formula, space group, case, theory, energy of formation [eV]
MgTi2FeIr2Ga2, P-4m2, "neutral Ti-on-Ir antisite (8-fold site), 32-atom cell, from the pure elements", MACE-MPA-0 (machine-learned potential), 2.1